{"compound": "amorphous In-Ga-Zn-O (In:Ga:Zn = 1:1:2)", "system": "O atom (neighbours Ga at 1.84 Å (which has 4 O), Zn at 1.91 Å (4 O), Zn at 1.93 Å (4 O)), defect-free, melt-quenched sample 5, broadened by 1 eV, energy scale aligned to the experimental peak of ZnO", "method": "r2SCAN with a full core hole", "remark": "such values missed their lab check; a learned potential made the glass", "oxygen K-edge photoabsorption onset (defined by σ reaching 0.25 Mb) [eV]": 532.11, "O K-edge XAS centroid (528–548 eV) [eV]": 538.60, "O K-edge absorption peak energy (single peak) [eV]": 536.6}
{"compound": "amorphous In-Ga-Zn-O (In:Ga:Zn = 3:1:1)", "system": "O atom (neighbours Ga at 1.89 Å (which has 4 O), Zn at 2.03 Å (4 O), In at 2.23 Å (5 O), In at 2.39 Å (6 O)), defect-free, melt-quenched sample 5, broadened by 1 eV, energy scale aligned to the experimental peak of ZnO", "method": "r2SCAN with half a core hole", "remark": "such values missed their lab check; a learned potential made the glass", "oxygen K-edge photoabsorption onset (defined by σ reaching 0.25 Mb) [eV]": 531.57, "O K-edge XAS centroid (528–548 eV) [eV]": 538.63, "location of the 1st of 3 maxima in the O K-edge absorption cross-section [eV]": 533.6, "O K-edge photoabsorption peak location (no. 2 of 3) [eV]": 539.2, "O K-edge absorption peak energy (3rd of 3 peaks) [eV]": 542.1}
{"compound": "amorphous indium zinc oxide with an atomic In:Zn ratio of 1:5", "system": "O atom (neighbours Zn at 1.89 Å (which has 4 O), Zn at 1.92 Å (4 O), Zn at 1.96 Å (4 O), Zn at 2.04 Å (5 O); 3.36 Å from the defect) at an O vacancy (charge +2; the missing O was bonded to 4 Zn; nearest metals Zn at 1.7 Å, Zn at 2.1 Å, Zn at 2.9 Å, Zn at 2.9 Å and Zn at 3.0 Å), broadening of 1 eV, energy axis shifted so the ZnO peak matches experiment", "method": "LAK with a full core hole on r2SCAN geometries", "remark": "such values missed their lab check; a learned potential made the glass", "oxygen K-edge photoabsorption onset (defined by σ reaching 0.25 Mb) [eV]": 532.20, "O K-edge XAS centroid (528–548 eV) [eV]": 538.81, "location of the 1st of 3 maxima in the O K-edge absorption cross-section [eV]": 536.3, "O K-edge photoabsorption peak location (no. 2 of 3) [eV]": 540.0, "O K-edge absorption peak energy (3rd of 3 peaks) [eV]": 543.1}
{"compound": "amorphous In-Ga-Zn-O (In:Ga:Zn = 1:3:2)", "system": "O atom (neighbours Ga at 1.86 Å (which has 4 O), Zn at 1.95 Å (4 O), Zn at 1.97 Å (4 O), In at 2.32 Å (6 O)), defect-free, melt-quenched sample 7, broadened by 1 eV, energy scale aligned to the experimental peak of ZnO", "method": "r2SCAN with half a core hole", "remark": "such values missed their lab check; a learned potential made the glass", "oxygen K-edge photoabsorption onset (defined by σ reaching 0.25 Mb) [eV]": 532.99, "O K-edge XAS centroid (528–548 eV) [eV]": 539.10, "location of the 1st of 3 maxima in the O K-edge absorption cross-section [eV]": 535.5, "O K-edge photoabsorption peak location (no. 2 of 3) [eV]": 538.0, "O K-edge absorption peak energy (3rd of 3 peaks) [eV]": 544.0}
{"compound": "amorphous In-Ga-Zn-O (In:Ga:Zn = 2:1:3)", "system": "O atom (neighbours Ga at 1.85 Å (which has 4 O), In at 2.22 Å (5 O), In at 2.34 Å (6 O)), defect-free, melt-quenched sample 1, broadened by 1 eV, energy scale aligned to the experimental peak of ZnO", "method": "LAK with a full core hole on r2SCAN geometries", "remark": "such values missed their lab check; a learned potential made the glass", "oxygen K-edge photoabsorption onset (defined by σ reaching 0.25 Mb) [eV]": 531.22, "O K-edge XAS centroid (528–548 eV) [eV]": 538.16, "location of the 1st of 4 maxima in the O K-edge absorption cross-section [eV]": 532.7, "O K-edge photoabsorption peak location (no. 2 of 4) [eV]": 537.2, "O K-edge absorption peak energy (3rd of 4 peaks) [eV]": 538.7, "E_peak (O K-edge XAS, peak 4 of 4) [eV]": 544.5}
{"compound": "amorphous In-Ga-Zn-O (In:Ga:Zn = 2:2:1)", "system": "O atom (neighbours Ga at 1.89 Å (which has 5 O), In at 2.06 Å (6 O), In at 2.25 Å (5 O)), defect-free, melt-quenched sample 6, broadened by 1 eV, energy scale aligned to the experimental peak of ZnO", "method": "r2SCAN with a full core hole", "remark": "such values missed their lab check; a learned potential made the glass", "oxygen K-edge photoabsorption onset (defined by σ reaching 0.25 Mb) [eV]": 531.40, "O K-edge XAS centroid (528–548 eV) [eV]": 538.42, "location of the 1st of 3 maxima in the O K-edge absorption cross-section [eV]": 533.0, "O K-edge photoabsorption peak location (no. 2 of 3) [eV]": 536.0, "O K-edge absorption peak energy (3rd of 3 peaks) [eV]": 539.5}
{"compound": "amorphous In-Ga-Zn-O (In:Ga:Zn = 10:1:1)", "system": "O atom (neighbours In at 2.15 Å (which has 5 O), In at 2.23 Å (5 O), In at 2.29 Å (6 O), In at 2.33 Å (5 O)), defect-free, melt-quenched sample 6, broadened by 1 eV, energy scale aligned to the experimental peak of ZnO", "method": "LAK with a full core hole on r2SCAN geometries", "remark": "such values missed their lab check; a learned potential made the glass", "oxygen K-edge photoabsorption onset (defined by σ reaching 0.25 Mb) [eV]": 531.15, "O K-edge XAS centroid (528–548 eV) [eV]": 537.91, "location of the 1st of 2 maxima in the O K-edge absorption cross-section [eV]": 532.7, "O K-edge photoabsorption peak location (no. 2 of 2) [eV]": 537.8}
{"compound": "amorphous indium zinc oxide with an atomic In:Zn ratio of 5:1", "system": "O atom (neighbours Zn at 1.94 Å (which has 4 O), In at 2.05 Å (5 O), In at 2.20 Å (6 O), In at 2.27 Å (6 O)), defect-free, melt-quenched sample 7, broadened by 1 eV, energy scale aligned to the experimental peak of ZnO", "method": "LAK with a full core hole on r2SCAN geometries", "remark": "such values missed their lab check; a learned potential made the glass", "oxygen K-edge photoabsorption onset (defined by σ reaching 0.25 Mb) [eV]": 531.29, "O K-edge XAS centroid (528–548 eV) [eV]": 538.64, "location of the 1st of 3 maxima in the O K-edge absorption cross-section [eV]": 533.4, "O K-edge photoabsorption peak location (no. 2 of 3) [eV]": 537.4, "O K-edge absorption peak energy (3rd of 3 peaks) [eV]": 545.1}
{"compound": "amorphous In2O3", "system": "O atom (of a hydroxyl; neighbours In at 2.14 Å (which has 5 O), In at 2.28 Å (5 O), In at 2.34 Å (6 O); H at 1.027 Å; 1.03 Å from the defect) at interstitial H (charge +1; as a hydroxyl; nearest metals In at 2.6 Å, In at 2.7 Å, In at 2.7 Å, In at 2.9 Å and In at 2.9 Å), 1 eV broadening, energy scale calibrated to ZnO's measured peak", "method": "r2SCAN with a full core hole", "remark": "such values missed their lab check; a learned potential made the glass", "oxygen K-edge photoabsorption onset (defined by σ reaching 0.25 Mb) [eV]": 533.09, "O K-edge XAS centroid (528–548 eV) [eV]": 539.33, "location of the 1st of 2 maxima in the O K-edge absorption cross-section [eV]": 534.7, "O K-edge photoabsorption peak location (no. 2 of 2) [eV]": 539.6}
{"compound": "amorphous Ga-Zn oxide (Ga:Zn = 5:1)", "system": "O atom (neighbours Ga at 1.82 Å (which has 4 O), Ga at 1.84 Å (4 O), Zn at 1.99 Å (4 O)), defect-free, quenched sample 5, 1 eV broadening, energy scale calibrated to ZnO's measured peak", "method": "LAK with a full core hole on r2SCAN geometries", "remark": "such values missed their lab check; a learned potential made the glass", "oxygen K-edge photoabsorption onset (defined by σ reaching 0.25 Mb) [eV]": 532.89, "O K-edge XAS centroid (528–548 eV) [eV]": 538.74, "location of the 1st of 3 maxima in the O K-edge absorption cross-section [eV]": 536.7, "O K-edge photoabsorption peak location (no. 2 of 3) [eV]": 541.7, "O K-edge absorption peak energy (3rd of 3 peaks) [eV]": 545.0}
{"compound": "amorphous In-Ga-Zn-O (In:Ga:Zn = 1:4:1)", "system": "O atom (neighbours Ga at 1.85 Å (which has 5 O), Ga at 1.87 Å (5 O), Ga at 1.99 Å (5 O)), defect-free, melt-quenched sample 5, broadened by 1 eV, energy scale aligned to the experimental peak of ZnO", "method": "LAK with a full core hole on r2SCAN geometries", "remark": "such values missed their lab check; a learned potential made the glass", "oxygen K-edge photoabsorption onset (defined by σ reaching 0.25 Mb) [eV]": 532.72, "O K-edge XAS centroid (528–548 eV) [eV]": 538.82, "location of the 1st of 3 maxima in the O K-edge absorption cross-section [eV]": 534.9, "O K-edge photoabsorption peak location (no. 2 of 3) [eV]": 538.1, "O K-edge absorption peak energy (3rd of 3 peaks) [eV]": 540.3}
{"compound": "amorphous In-Ga-Zn oxide (In:Ga:Zn = 2:3:1)", "system": "O atom (neighbours Ga at 1.86 Å (which has 4 O), In at 2.13 Å (5 O), In at 2.14 Å (6 O); 3.25 Å from the defect) at an O vacancy (charge +2; the missing O was bonded to 2 In and 1 Ga; nearest metals In at 2.1 Å, In at 2.4 Å, Ga at 2.8 Å, Ga at 3.1 Å and Zn at 3.3 Å), 1 eV broadening, energy scale calibrated to ZnO's measured peak", "method": "r2SCAN with a full core hole", "remark": "such values missed their lab check; a learned potential made the glass; includes a lasting rearrangement of the glass", "oxygen K-edge photoabsorption onset (defined by σ reaching 0.25 Mb) [eV]": 531.70, "O K-edge XAS centroid (528–548 eV) [eV]": 538.55, "location of the 1st of 3 maxima in the O K-edge absorption cross-section [eV]": 533.2, "O K-edge photoabsorption peak location (no. 2 of 3) [eV]": 537.2, "O K-edge absorption peak energy (3rd of 3 peaks) [eV]": 544.3}
{"compound": "amorphous gallium zinc oxide with an atomic Ga:Zn ratio of 1:5", "system": "O atom (neighbours Zn at 1.87 Å (which has 4 O), Zn at 2.00 Å (4 O), Zn at 2.04 Å (4 O), Zn at 2.05 Å (4 O)), defect-free, melt-quenched sample 7, broadened by 1 eV, energy scale aligned to the experimental peak of ZnO", "method": "r2SCAN with half a core hole", "remark": "such values missed their lab check; a learned potential made the glass", "oxygen K-edge photoabsorption onset (defined by σ reaching 0.25 Mb) [eV]": 531.60, "O K-edge XAS centroid (528–548 eV) [eV]": 539.19, "location of the 1st of 4 maxima in the O K-edge absorption cross-section [eV]": 533.9, "O K-edge photoabsorption peak location (no. 2 of 4) [eV]": 537.8, "O K-edge absorption peak energy (3rd of 4 peaks) [eV]": 540.5, "E_peak (O K-edge XAS, peak 4 of 4) [eV]": 544.9}
{"compound": "amorphous gallium zinc oxide with an atomic Ga:Zn ratio of 1:2", "system": "O atom (neighbours Ga at 1.82 Å (which has 4 O), Ga at 1.82 Å (4 O), Zn at 1.93 Å (4 O)), defect-free, melt-quenched sample 6, broadened by 1 eV, energy scale aligned to the experimental peak of ZnO", "method": "LAK with a full core hole on r2SCAN geometries", "remark": "such values missed their lab check; a learned potential made the glass", "oxygen K-edge photoabsorption onset (defined by σ reaching 0.25 Mb) [eV]": 532.91, "O K-edge XAS centroid (528–548 eV) [eV]": 539.07, "location of the 1st of 3 maxima in the O K-edge absorption cross-section [eV]": 534.7, "O K-edge photoabsorption peak location (no. 2 of 3) [eV]": 536.4, "O K-edge absorption peak energy (3rd of 3 peaks) [eV]": 541.5}
{"compound": "amorphous In-Ga oxide (In:Ga = 1:5)", "system": "O atom (of a hydroxyl; neighbours Ga at 1.84 Å (which has 4 O), Ga at 1.89 Å (5 O); H at 1.027 Å; 1.03 Å from the defect) at interstitial H (charge +1; as a hydroxyl; nearest metals Ga at 2.3 Å, Ga at 2.5 Å, In at 2.8 Å, Ga at 2.8 Å and In at 3.3 Å), 1 eV broadening, energy scale calibrated to ZnO's measured peak", "method": "r2SCAN with a full core hole", "remark": "such values missed their lab check; a learned potential made the glass; includes a lasting rearrangement of the glass", "oxygen K-edge photoabsorption onset (defined by σ reaching 0.25 Mb) [eV]": 533.40, "O K-edge XAS centroid (528–548 eV) [eV]": 539.95, "location of the 1st of 2 maxima in the O K-edge absorption cross-section [eV]": 535.8, "O K-edge photoabsorption peak location (no. 2 of 2) [eV]": 539.8}
{"compound": "amorphous indium gallium oxide with an atomic In:Ga ratio of 1:1", "system": "O atom (neighbours Ga at 2.00 Å (which has 5 O), In at 2.09 Å (5 O), In at 2.13 Å (6 O)), defect-free, melt-quenched sample 7, broadened by 1 eV, energy scale aligned to the experimental peak of ZnO", "method": "r2SCAN with a full core hole", "remark": "such values missed their lab check; a learned potential made the glass", "oxygen K-edge photoabsorption onset (defined by σ reaching 0.25 Mb) [eV]": 531.63, "O K-edge XAS centroid (528–548 eV) [eV]": 538.43, "location of the 1st of 2 maxima in the O K-edge absorption cross-section [eV]": 534.9, "O K-edge photoabsorption peak location (no. 2 of 2) [eV]": 538.1}
{"compound": "amorphous indium zinc oxide with an atomic In:Zn ratio of 2:1", "system": "O atom (neighbours In at 2.06 Å (which has 5 O), In at 2.09 Å (6 O), In at 2.15 Å (6 O)), defect-free, melt-quenched sample 7, broadened by 1 eV, energy scale aligned to the experimental peak of ZnO", "method": "r2SCAN with half a core hole", "remark": "such values missed their lab check; a learned potential made the glass", "oxygen K-edge photoabsorption onset (defined by σ reaching 0.25 Mb) [eV]": 531.21, "O K-edge XAS centroid (528–548 eV) [eV]": 538.37, "location of the 1st of 2 maxima in the O K-edge absorption cross-section [eV]": 533.6, "O K-edge photoabsorption peak location (no. 2 of 2) [eV]": 541.0}
{"compound": "amorphous InGaZnO4 quenched at 3 K/ps", "system": "mean spectrum of 8 random O atoms, defect-free, melt-quenched sample 7, broadened by 1 eV, energy scale aligned to the experimental peak of ZnO", "method": "r2SCAN with a full core hole", "remark": "such values missed their lab check; a learned potential made the glass", "oxygen K-edge photoabsorption onset (defined by σ reaching 0.25 Mb) [eV]": 532.14, "O K-edge XAS centroid (528–548 eV) [eV]": 538.63, "O K-edge absorption peak energy (single peak) [eV]": 534.5}
{"compound": "amorphous indium gallium oxide with an atomic In:Ga ratio of 1:2", "system": "O atom (neighbours Ga at 1.81 Å (which has 4 O), Ga at 1.85 Å (4 O), Ga at 1.91 Å (4 O)), defect-free, melt-quenched sample 7, broadened by 1 eV, energy scale aligned to the experimental peak of ZnO", "method": "r2SCAN with half a core hole", "remark": "such values missed their lab check; a learned potential made the glass", "oxygen K-edge photoabsorption onset (defined by σ reaching 0.25 Mb) [eV]": 533.39, "O K-edge XAS centroid (528–548 eV) [eV]": 539.60, "location of the 1st of 2 maxima in the O K-edge absorption cross-section [eV]": 534.9, "O K-edge photoabsorption peak location (no. 2 of 2) [eV]": 538.6}